DFT results

amorphous SiO2 with 4.1 OH per nm², reaction O-H* + MoCl5 → O-MoCl4* + HCl at a full inhibitor layer of butanoic acid (bound by nPrCOOH + OH* → C4H7O2* + H2O; 3.4 per nm²), less one molecule per cell,, 1.45 nm² cell, gas at 10 Pa | transition-state theory on r2SCAN+rVV10 (remark: not checked against measurements; an unconfirmed saddle; one patch of a glass that a learned potential made; the separated products may be too high; the slab has a lower form; with estimated vibrations) | log10 of the net rate per site in s⁻¹, ignoring competing reactions (250 °C) 1.3 | log10 of the net rate per site in s⁻¹, ignoring competing reactions (400 °C) 0.8 | log10 of the net rate per site in s⁻¹, ignoring competing reactions (550 °C) 0.6
pristine W(110), reaction Hf(NMe2)4 → C8H23HfN4* + H* (by C-H scission; Hf(NMe2)4 = tetrakis(dimethylamido)hafnium) at a full inhibitor layer of ethanethiol (bound by EtSH → C2H5S* + ½ H2; 6.1 per nm²), supercell area 1.48 nm², p_gas = 10 Pa | transition-state theory on optB88-vdW//r2SCAN+rVV10 (remark: not checked against measurements; assumes that the H is carried off; other bonds change too; the inhibitors move aside, over an unknown barrier; with estimated vibrations) | log10 of the net rate per site in s⁻¹, ignoring competing reactions (150 °C) -27.4 | log10 of the net rate per site in s⁻¹, ignoring competing reactions (250 °C) -23.5 | log10 of the net rate per site in s⁻¹, ignoring competing reactions (350 °C) -20.8
amorphous Si3N4 with surface densities of 4.3 NH2 and 4.3 NH per nm², reaction N-H* + Ru(tmm)(CO)3 → N-Ru(CO)3(tmm·H)* (Ru(tmm)(CO)3 = tricarbonyl(trimethylenemethane)ruthenium) at a full inhibitor layer of acetylacetone (enol) (bound by Hacac + NH2* → C5H7O2* + NH3; 3.4 per nm²), less one molecule per cell,, supercell area 1.16 nm², p_gas = 10 Pa | transition-state theory on r2SCAN+rVV10 (remark: not checked against measurements; its edge-sharing tetrahedra may be unusually reactive; one patch of a glass that a learned potential made; other bonds change too; the product can fall back, so it assumes a further step that takes 1 s; the slab has a lower form; with estimated vibrations) | log10 of the net rate per site in s⁻¹, ignoring competing reactions (150 °C) -26.1 | log10 of the net rate per site in s⁻¹, ignoring competing reactions (250 °C) -21.6 | log10 of the net rate per site in s⁻¹, ignoring competing reactions (350 °C) -20.2
clean TiN(100) surface, reaction MoCp2H2 → MoH2(C5H5)* + C5H5* (MoCp2H2 = bis(cyclopentadienyl)dihydridomolybdenum) at a full inhibitor layer of aniline (bound by aniline → C6H6N* + ½ H2; 4.5 per nm²), supercell area 1.78 nm², p_gas = 10 Pa | transition-state theory on optB88-vdW//r2SCAN+rVV10 (remark: not checked against measurements; from a constrained structure, not a true saddle; its electronic state is in doubt; the final products' energy is unknown; the inhibitors move aside, over an unknown barrier; with estimated vibrations) | log10 of the net rate per site in s⁻¹, ignoring competing reactions (150 °C) -46.0 | log10 of the net rate per site in s⁻¹, ignoring competing reactions (250 °C) -37.4 | log10 of the net rate per site in s⁻¹, ignoring competing reactions (350 °C) -31.5
bare Mo(110), reaction Hf(NMe2)4 → C8H23HfN4* + H* (by C-H scission; Hf(NMe2)4 = tetrakis(dimethylamido)hafnium) at a full inhibitor layer of aniline (bound by aniline → C6H6N* + ½ H2; 2.6 per nm²), 1.54 nm² cell, gas at 10 Pa | transition-state theory on rev-vdW-DF2//r2SCAN+rVV10 (remark: not checked against measurements; a product has no bond to the surface, and might desorb; assumes that the H is carried off; with estimated vibrations) | log10 of the net rate per site in s⁻¹, ignoring competing reactions (150 °C) -15.7 | log10 of the net rate per site in s⁻¹, ignoring competing reactions (250 °C) -13.9 | log10 of the net rate per site in s⁻¹, ignoring competing reactions (350 °C) -12.6
a-Al2O3 slab with 7.2 surface OH per nm², reaction OH* + Si(nBu)(OH)3 → C4H11O3Si* + H2O (Si(nBu)(OH)3 = butyltrihydroxysilane), supercell area 1.11 nm², p_gas = 10 Pa | transition-state theory on rev-vdW-DF2//r2SCAN+rVV10 (remark: this method missed its lab check on sticking probabilities; one patch of a glass that a learned potential made; the slab has a lower form; with estimated vibrations) | log10 of the net rate per site in s⁻¹, ignoring competing reactions (150 °C) -1.1 | log10 of the net rate per site in s⁻¹, ignoring competing reactions (250 °C) 2.1 | log10 of the net rate per site in s⁻¹, ignoring competing reactions (350 °C) 2.1 | log10 of the net rate per site in s⁻¹, ignoring competing reactions (450 °C) 1.8
a-HfO2 slab with 6.7 surface OH per nm², reaction Hthd → thd* + H* (by O-H scission; Hthd = 2,2,6,6-tetramethyl-3,5-heptanedione (enol)), supercell area 2.39 nm², p_gas = 10 Pa | transition-state theory on HSE06-D3(BJ)//r2SCAN+rVV10 (remark: r2SCAN+rVV10 missed its lab check on sticking probabilities; a lower path may exist; an unconfirmed saddle; one patch of a glass that a learned potential made; other bonds change too; the product can fall back, so it assumes a further step that takes 1 s; with estimated vibrations) | log10 of the net rate per site in s⁻¹, ignoring competing reactions (150 °C) 0.6 | log10 of the net rate per site in s⁻¹, ignoring competing reactions (250 °C) 0.5 | log10 of the net rate per site in s⁻¹, ignoring competing reactions (350 °C) -0.6 | log10 of the net rate per site in s⁻¹, ignoring competing reactions (450 °C) -2.5
pristine Ru(0001), reaction Hf(MeCp)2Me(OMe) → C14H19HfO* + H* (by C-H scission; Hf(MeCp)2Me(OMe) = methoxo(methyl)bis(methylcyclopentadienyl)hafnium) at a full inhibitor layer of ethanol (bound by EtOH → C2H5O* + ½ H2; 5.7 per nm²), supercell area 1.57 nm², p_gas = 10 Pa | transition-state theory on r2SCAN+rVV10 (remark: not checked against measurements; an unconfirmed saddle; assumes that the H is carried off; with estimated vibrations) | log10 of the net rate per site in s⁻¹, ignoring competing reactions (150 °C) -13.9 | log10 of the net rate per site in s⁻¹, ignoring competing reactions (250 °C) -12.1 | log10 of the net rate per site in s⁻¹, ignoring competing reactions (350 °C) -10.9
Si(100)-2×1:H, with a single H on every dimer atom, reaction TiI4 → TiI3* + I* (opening one of the surface's Si-Si bonds), supercell area 1.18 nm², p_gas = 10 Pa | transition-state theory on r2SCAN+rVV10 (remark: this method missed its lab check on sticking probabilities; the product can fall back, so it assumes a further step that takes 1 s; with estimated vibrations) | log10 of the net rate per site in s⁻¹, ignoring competing reactions (150 °C) -22.1 | log10 of the net rate per site in s⁻¹, ignoring competing reactions (250 °C) -20.6 | log10 of the net rate per site in s⁻¹, ignoring competing reactions (350 °C) -19.6 | log10 of the net rate per site in s⁻¹, ignoring competing reactions (450 °C) -18.9
amorphous WO3 slab with a surface OH density of 4.1 per nm², modeling the native oxide on tungsten, reaction O-H* + Hf(NEtMe)4 → O-Hf(NEtMe)3* + HNEtMe (Hf(NEtMe)4 = tetrakis(ethylmethylamido)hafnium), supercell area 1.46 nm², p_gas = 10 Pa | transition-state theory on HSE06-D3(BJ)//r2SCAN+rVV10 (remark: r2SCAN+rVV10 missed its lab check on sticking probabilities; an upper limit; no saddle was found; one patch of a glass that a learned potential made) | log10 of the net rate per site in s⁻¹, ignoring competing reactions (150 °C) 4.1 | log10 of the net rate per site in s⁻¹, ignoring competing reactions (250 °C) 4.1 | log10 of the net rate per site in s⁻¹, ignoring competing reactions (350 °C) 4.0 | log10 of the net rate per site in s⁻¹, ignoring competing reactions (450 °C) 4.0
bare Cu(111), reaction HfCpCl3 → Hf(C5H5)Cl2* + Cl* (HfCpCl3 = trichloro(cyclopentadienyl)hafnium) at a full inhibitor layer of butanethiol (bound by BuSH → C4H9S* + ½ H2; 6.1 per nm²), 1.48 nm² cell, gas at 10 Pa | transition-state theory on optB88-vdW//r2SCAN+rVV10 (remark: not checked against measurements; a surface atom is drawn up, over an unknown barrier; from a constrained structure, not a true saddle; its electronic state is in doubt; the final products' energy is unknown; with estimated vibrations) | log10 of the net rate per site in s⁻¹, ignoring competing reactions (150 °C) -37.5 | log10 of the net rate per site in s⁻¹, ignoring competing reactions (250 °C) -30.6 | log10 of the net rate per site in s⁻¹, ignoring competing reactions (350 °C) -25.8
amorphous Ta2O5 with 4.7 OH per nm², reaction C3H9OSi* + H2O → C3H10OSi + OH* at a full inhibitor layer of (dimethylamino)trimethylsilane (bound by SiMe3(NMe2) + H* → SiC3H9* + C2H7N; 3.9 per nm²), 1.27 nm² cell, gas at 10 Pa | transition-state theory on ωB97M-V//r2SCAN+rVV10 (remark: r2SCAN+rVV10 missed its lab check on layers' densities and losses; one patch of a glass that a learned potential made; the loss may only thin the layer; the slab has a lower form) | log10 of the net rate per site in s⁻¹, ignoring competing reactions (150 °C) -1.7 | log10 of the net rate per site in s⁻¹, ignoring competing reactions (250 °C) -1.1 | log10 of the net rate per site in s⁻¹, ignoring competing reactions (350 °C) -0.6 | log10 of the net rate per site in s⁻¹, ignoring competing reactions (450 °C) -0.3